Calculated properties

Mo3NbTi2 (space group No. 38) | HSE06 | computed band gap E_g: 0.00 eV
AuCu2GeLa4 (space group No. 25) | HSE06 | computed band gap E_g: 0.00 eV
GaHSe (space group No. 1) | evGW0@r²SCAN | computed band gap E_g: 3.09 eV
WMo2Se2Te4 (space group P3m1), -2% biaxial strain in the (0001) plane | HSE06 | computed band gap E_g: 1.08 eV
gamma-indium(II) selenide, +1.2% isotropic strain within the (0001) plane | r²SCANh | computed band gap E_g: 1.00 eV; vs experiment: unstrained InSe (rhombohedral, R3m): band gap = 1.32 eV (indirect)
CdO5SiSn (space group No. 15), at 4 GPa | r²SCAN+D3(BJ)-ATM | computed band gap E_g: 3.30 eV
WMoRhAg (space group Pmmm) | LDA | computed band gap E_g: 0.00 eV
Cu3Ta (space group No. 221) | HSE06 | computed band gap E_g: 0.00 eV
CdHg2Se5Zn2 (space group No. 160) | r2SCAN | computed band gap E_g: 0.29 eV
BiIn3Te4 (space group No. 139) | mBEEF | computed band gap E_g: 0.00 eV
HfPtSi (space group No. 216), at 10 GPa | r2SCAN | computed band gap E_g: 1.59 eV
ScGaAl2N4 (space group P-42m) | PBEsol | computed band gap E_g: 2.96 eV
CsI6Li4Rb (space group No. 12) | HSE06 | computed band gap E_g: 4.62 eV
Mo3TaZr (space group No. 42) | HISS | computed band gap E_g: 0.00 eV
HfPRh (space group No. 189) | WC | computed band gap E_g: 0.00 eV
GaP2SrTl (space group No. 12) | HSE06 | computed band gap E_g: 0.36 eV